Computed values

Formula, Case, Functional, Remark, Result
the reaction HCOOH* → CHOH* + O* on Mo(110) precovered with 5.3 Br per nm², 1.12 nm² cell, harmonic transition-state theory on r²SCAN+rVV10//rev-vdW-DF2, "the same calculation in rev-vdW-DF2 missed its lab check on clean surfaces' barriers; the layer rearranges into a higher form than its reference, and a lower one may exist; the barrier may be too high, as the path starts above the reactants' lowest state", log10 k_f(200 °C) in s⁻¹ 8.8; log10 k_f(300 °C) in s⁻¹ 9.6; log10 k_f(400 °C) in s⁻¹ 10.1
unsupported (112) nanosheet comprising 8 cationic layers of t-ZrO2 (P42/nmc), "1 adsorbed NH3 per face per 37 Å² surface unit cell, indices based on a 3.6 × 3.6 × 5.2 Å unit cell", PBEsol on r²SCAN+rVV10 geometries, not checked against measurements; it may have no barrier to the lower form; sensitive to the arrangement of H; only metastable, magnitude of the vacuum-level step across the film 0.14 eV
"amorphous MoO3 with 4.1 OH per nm² (a model of molybdenum's native oxide), carrying the product of O-H* + MoO2Cl2 → O-MoO2Cl* + HCl", "reaction MoO2Cl* + H2 → (MoO2Cl·H2)* (with its H-H bond parted), supercell area of 1.46 nm²", r²SCAN+rVV10, one patch of a glass that a learned potential made; the path was followed in a higher electronic state; the precursor's own reaction is doubtful, length of the new H-O bond in the product (shorter of two) 0.97 Å; length of the new H-O bond in the product (longer of two) 0.98 Å
substitutional B on one Al site 5.3 Å below the Al-terminated Al3Ta(110) surface, -, r²SCAN+rVV10 on rescaled rev-vdW-DF2 geometries, the same calculation in rev-vdW-DF2 missed its lab check on pure metals, "energy change on replacing one aluminum atom with boron drawn from gaseous BH3 less 3/2 H2, the removed atom going to solid aluminum 1.35 eV"
a 2-atom Mn cluster on bare GaN(10-10), "lowest form found, unreacted with the surface", rev-vdW-DF2, the same calculation in r2SCAN+rVV10 missed its lab check, "energy released per atom when isolated adatoms aggregate into the cluster (positive if exothermic) 0.19 eV; energy required to detach a single atom from the cluster onto the bare surface as an isolated adatom 0.38 eV; per-atom atomisation energy of the adsorbed cluster into gas-phase atoms, leaving the clean slab 2.52 eV"
vacancy on an O site in a stack of m-HfO2(010) with Pt(111) electrodes on both sides, "interface 1, m-HfO2 side, 4.1 Å from the electrode's surface plane, site bonded to 3 Hf, 9.4×10¹³ /cm²", LAK, one site in one model; the defect moves or rebonds away from this site; includes another atom's leaving its site; run without spin; not checked against measurements, "formation energy at the metal gate Fermi level, chemical potential from O2 molecules 2.53 eV; energy change on transferring O from this site to an interstitial site within the gate metal (negative if favorable) 3.80 eV; energy to move O from this site to the nearer interface (negative if favorable) 0.25 eV"
gas-phase ClF4 fragmenting into ClF3 and atomic fluorine, -, r²SCAN-D4//ωB97X-D3(BJ), not checked against measurements, bond dissociation energy at 0 K 1.15 eV
wurtzite BeO containing 8.33 at.% zinc relative to total cations, "fully relaxed Be44Zn4O48 supercell, one special quasi-random structure", LDA, not checked against measurements, "static dielectric constant in the c-plane, strain-clamped 6.95; ε_33^S (static) 7.72; ε_xx^∞ (x ⊥ c) 3.20; out-of-plane optical dielectric constant (parallel to c) 3.27"
near-interface W_In after H addition in a stack of amorphous Al2O3 on (001)-oriented bixbyite In2O3, 3.7 Å past interface 1 into the bixbyite In2O3, HSE06, one site in one model; the passivant doesn't stay bonded at the defect, "spin-only total magnetic moment of the supercell, charge state +2 2 Bohr magnetons; largest Hirshfeld atomic magnetic moment, on W, in charge state +2 1.54 Bohr magnetons"
"TiN (100), bare", "reaction Mo(MeCp)(CO)2(NO) → O* + C8H7MoNO2* (Mo(MeCp)(CO)2(NO) = dicarbonyl(methylcyclopentadienyl)(nitrosyl)molybdenum) at a full inhibitor layer of butanethiol (bound by BuSH → C4H9S* + ½ H2; 5.6 per nm²), at a gas pressure of 10 Pa, in a 1.78 nm² simulation cell", transition-state theory on optB88-vdW//r²SCAN+rVV10, "not checked against measurements; a structure isn't fully relaxed; from a constrained structure, not a true saddle; the final products' energy is unknown; the inhibitors move aside, over an unknown barrier; the reference layer relaxed to a lower form; the top may be a constrained point on the way into the layer; with estimated vibrations", "log10(net TOF / s⁻¹) at 150 °C, without competing reactions -69.0; log10(net TOF / s⁻¹) at 250 °C, without competing reactions -56.5; log10(net TOF / s⁻¹) at 350 °C, without competing reactions -48.0"
"aqueous conversion of [Ca(HPO4)(H2O)7] (dodecahedral, singlet, ligand bound by 1 phosphoryl O, protonated at phosphoryl O) to [Ca(HPO4)(H2O)5] (octahedral, singlet, ligand bound by 1 phosphoryl O, protonated at phosphoryl O)", "balanced by liquid water; ligand, in any protonation state: phosphate", PBE0-D3(BJ)/SMD//B3LYP-D4 with no outer waters, not checked against measurements, standard free energy change ΔG° at 25 °C -10.2 kJ/mol
NiAl(110) with 6.5 Cl per nm² on its terrace, "etch step *NiCl + *Cl → NiCl2(g) (the Ni is an adatom, and takes Cl from the terrace), 0.92 nm² cell", r²SCAN+rVV10, -, "nickel-chlorine distance in the transition-state geometry, for the bond that forms 2.70 Å; Al-Cl interatomic distance at the saddle point, shorter of two bonds the reaction breaks 2.29 Å; Al-Cl distance at the transition state, a bond that the reaction breaks, longer of two 2.93 Å; Ni-Cl separation at the saddle point (bond broken in the reaction) 3.06 Å; lower bound on the imaginary frequency of the transition state 84 cm⁻¹"